ωB97X-D3(BJ) run on gaseous Co(CO)(NO)(PMe3)⁺, doublet, cation of: carbonyl(nitrosyl)(trimethylphosphine)cobalt finished: nitrosyl ligand spin population (Hirshfeld) = -0.82, Hirshfeld spin population on the PMe3 ligand = 0.03